crystal & system & functional & remark & ΔH_rxn(298 K) [eV] \\
\hline
reaction Pt(CH3)3Cp(g) + SiH2I2(g) → PtSi(s) + CpH(g) + 3/2 C2H4(g) + H2(g) + 2 HI(g) & - & ωB97M-V with measured sublimation enthalpies and rev-vdW-DF2's formation energy of the solid & this method missed its lab check & -0.71 \\
reaction Ir(acac)(CO)2(g) → Ir(s) + 2 CH2CO(g) + 1/2 C2H2(g) + 2 CO(g) + H2(g) & acac: acetylacetonate & CCSD(T) with measured sublimation enthalpies & - & 4.96 \\
reaction Ru(dmpd)2(g) + 3 H2(g) → Ru(s) + 7 C2H4(g) & dmpd: 2,4-dimethylpentadienyl & CCSD(T) with measured sublimation enthalpies & - & 2.30 \\
the reaction Rh(CH2CHCH2)(CO)2(g) → Rh(s) + 1/2 CH3CHCH2(g) + 1/2 CH2CCH2(g) + 2 CO(g) & - & ωB97M-V with measured sublimation enthalpies & this method missed its lab check & 0.41 \\
reaction Ru(C6H6)(chd)(g) + 6 Al(C2H5)3(g) → RuAl6(s) + 2 C6H6(g) + 17/2 C2H4(g) + 19/2 C2H6(g) + 1/2 H2(g) & chd: 1,3-cyclohexadiene & CCSD(T) with measured sublimation enthalpies and rev-vdW-DF2's formation energy of the solid & - & -2.97 \\
reaction Co(EtCp)2(g) + 2 SiH3CH3(g) → CoSi2(s) + 2 cyclo[C(CHCH3)CHCHCHCH](g) + C2H4(g) + 5 H2(g) & - & ωB97M-V with measured sublimation enthalpies and rev-vdW-DF2's formation energy of the solid & this method missed its lab check & 1.72 \\
reaction Mo(CH2CHCH2)Cp(CO)2(g) + 4 N2H4(g) → Mo(s) + 8 HCN(g) + 2 CO(g) + 9 H2(g) & - & CCSD(T) with measured sublimation enthalpies & - & 5.94 \\
reaction 3 Ir(acac)(CO)2(g) + 5 SiH4(g) → Ir3Si5(s) + 3 CH3C(O)CHCCH2(g) + 3/2 CO2(g) + 9/2 CO(g) + 10 H2(g) + 3/2 H2O(g) & acac: acetylacetonate & CCSD(T) with measured sublimation enthalpies and rev-vdW-DF2's formation energy of the solid & - & 0.59 \\
the reaction Ni(tmeda)Cl2(g) + 4 SiH3Cl(g) → NiSi(s) + tmeda(g) + 3 SiCl2(g) + 6 H2(g) & tmeda: tetramethylethylenediamine & CCSD(T) with measured sublimation enthalpies and rev-vdW-DF2's formation energy of the solid & - & 3.10 \\
reaction Ti(CH3CH(CH3)O)4(g) + 2 SiCl4(g) + 2 H2(g) → TiSi2(s) + 4 CH3C(CH3)O(g) + 8 HCl(g) & - & ωB97M-V with measured sublimation enthalpies and rev-vdW-DF2's formation energy of the solid & this method missed its lab check & 10.44 \\
net deposition reaction Mo(CO)6 (g) + 2 SiH3N(CH3)2 (g) -> MoSi2 (s) + 2 HN(CH3)2 (g) + 6 CO (g) + 2 H2 (g) & - & CCSD(T) with measured sublimation enthalpies and rev-vdW-DF2's formation energy of the solid & - & 1.29 \\
reaction CoH(PF3)4(g) + Al(CH3)3(g) → CoAl(s) + 4 PF3(g) + C2H6(g) + CH4(g) & - & ωB97M(2) with measured sublimation enthalpies and rev-vdW-DF2's formation energy of the solid & the same calculation in ωB97M-V missed its lab check & 1.82 \\